Computed values

[PET-OMat-S (machine-learned potential)] ordered CdS₀.₅Te₀.₅ (P4̄m2): lowest optical phonon at the zone centre (negative if imaginary) = 42.85 cm⁻¹
[DFT-LDA] ScCu₂InO₄ (C2/m): lowest optical phonon at the zone centre (negative if imaginary) = 61.36 cm⁻¹